{"formula": "reaction Mo(C6H6)(CO)3(g) + 3/4 CH3CH2OH(g) → Mo(s) + 5/4 C6H6(g) + 3/4 CH3CHO(g) + 3/2 CO2(g)", "xc": "ωB97M-V with measured sublimation enthalpies", "remark": "this method missed its lab check", "heat of reaction at 298 K (ΔH) [eV]": -1.69}
{"formula": "reaction Ru(EtCp)2(g) + 37 O3(g) → Ru(s) + 14 CO2(g) + 37 O2(g) + 9 H2O(g)", "xc": "CCSD(T) with measured sublimation enthalpies", "heat of reaction at 298 K (ΔH) [eV]": -136.09}
{"formula": "reaction Rh(C2H4)2(acac)(g) + 3 H2O(g) → Rh(s) + 2 C2H4(g) + 5 CO(g) + 13/2 H2(g)", "case": "acac: acetylacetonate", "xc": "ωB97M(2) with measured sublimation enthalpies", "remark": "the same calculation in ωB97M-V missed its lab check", "heat of reaction at 298 K (ΔH) [eV]": 5.75}
{"formula": "reaction 3 Mo(C6H6)2(g) + SiH3CH3(g) → Mo3Si(s) + 37/6 C6H6(g) + 5/2 H2(g)", "xc": "CCSD(T) with measured sublimation enthalpies and rev-vdW-DF2's formation energy of the solid", "heat of reaction at 298 K (ΔH) [eV]": -5.70}